1. NaHf2N3 [P-3m1], +1% biaxial strain in the (0001) plane, other dimensions held: M06 computed minimum direct band gap 4.478 eV
2. rhombohedral LaHBrI [R3m, rhombohedral], same cell size and shape as LaFBrI: HSE06+D3 lowest q = 0 optical phonon frequency ν_opt (minus sign if imaginary) 78.17 cm^-1
3. orthorhombic Pd2MoZr3Si3 [Amm2, orthorhombic]: HSE06 V/N 16.4 Å3/atom
4. orthorhombic Zn3MgNa2K2P4 [Fmm2, orthorhombic]: HSE06 (remark: doubtful) hole conductivity effective mass (directional harmonic mean) 0.557 m₀
5. PbCl4 [C2/c], at 3 GPa: evGW@r2SCAN computed energy band gap 3.75 eV
6. trigonal Al3RhIrMo3 [P3m1, trigonal]: HSE06 (remark: doubtful: it includes the strain energy of another functional's geometry) formation enthalpy -0.41 eV/atom
7. tetragonal CdRb2O2 [I4/mmm, tetragonal]: r2SCAN electron effective mass 0.68 m₀
8. tetragonal AuPtCa2 [P4/mmm, tetragonal]: WC average Fermi velocity 6.775 10⁵ m/s
9. Zn3Al [Pm-3m]: r2SCAN electron-phonon resistivity at 300 K 4.4 μΩ·cm
10. monoclinic Al2ScYN4 [P2/m, monoclinic], +3.6% biaxial strain in (001), no Poisson relaxation: r2SCAN ⟨d_NN⟩ 2.196 Å, shortest N nearest-neighbour distance 2.134 Å, largest N–ligand distance in the first coordination shell 2.371 Å
11. trigonal ZrHf3N2S2 [P3m1, trigonal]: LDA average DOS within approximately ±0.2 eV of the Fermi level 0.395 states/eV per atom
12. SrYSn4 [I-4m2]: LDA formation enthalpy -0.45 eV/atom